{"formula": "CH₃CH(CH₃)O on N/Ti-terminated TiN(100)", "xc": "rev-vdW-DF2", "minimum bond length from adsorbed-species oxygen to surface titanium [Å]": 1.86, "internal C-C bond length of the adsorbate [Å]": 1.53, "r(C–O) within the adsorbate [Å]": 1.40}
{"formula": "Si(OEt)4 adsorbed on hydroxylated anatase TiO2(001), with 4.7 terminal OH per nm²", "case": "non-dissociative adsorption, θ = 0.78 nm⁻²", "xc": "r2SCAN+rVV10", "remark": "the real surface's reconstruction is left out", "min. d(O–Ti), adsorbate O to surface Ti [Å]": 2.04, "min. d(Si–O), adsorbate Si to surface O [Å]": 1.69, "shortest H···O hydrogen-bond distance (surface O-H donor) [Å]": 2.14, "largest change in Si–O bond distance upon adsorption [Å]": 0.197, "largest change in C–O bond distance upon adsorption [Å]": 0.013}